Simulation summary

[PET-OMAD-S (machine-learned potential)] ordered InP0.4As0.6 (Cm, #8), at p = 1.5 GPa: softest optical mode frequency at q = 0 (negative if unstable) = 46.67 cm-1
[SevenNet-l3i5+D3(BJ) (machine-learned potential)] Bi1 Na2 O6 Ta1 (R3, #146): softest optical mode frequency at q = 0 (negative if unstable) = 31.71 cm-1
[DFT-PBEsol] ordered K0.5Na0.5CuSe (P-3m1, #164): softest optical mode frequency at q = 0 (negative if unstable) = 49.75 cm-1
[DFT-PBEsol] MgCd2S2Se (I-4m2), +1.6% biaxial strain in the (001) plane: softest optical mode frequency at q = 0 (negative if unstable) = 46.61 cm-1, mean phonon thermal conductivity κph at a temperature of 300 K = 6.963 W m⁻¹ K⁻¹, basal-plane (⊥ c) lattice thermal conductivity at T = 300 K = 7.792 W m⁻¹ K⁻¹, isotopically pure lattice thermal conductivity κ_pure at 300 K, averaged over x, y and z = 7.130 W m⁻¹ K⁻¹
[DFT-PBEsol] Ag1 Al1 Se3 Zn1 (Cm, #8): softest optical mode frequency at q = 0 (negative if unstable) = 36.61 cm-1
[DFT-r2SCAN] Al2 O4 Sr1 (P21/m, #11): softest optical mode frequency at q = 0 (negative if unstable) = 124.3 cm-1, mean clamped-ion dielectric constant = 3.115, mean long-wavelength refractive index = 1.765 [measured: Al2 O4 Sr1 (P21): refractive index = 1.663 (at 589 nm, greatest principal value)]
[DFT-PBEsol] Cl1 K2 O6 Y1 (Fm-3m, #225): softest optical mode frequency at q = 0 (negative if unstable) = 164.0 cm-1, birefringence Δn (ne − no) = 0.000
[DFT-PBEsol] ordered Cd0.5Hg0.5Se (P-4m2, #115), at p = 8 GPa: softest optical mode frequency at q = 0 (negative if unstable) = -26.94 cm-1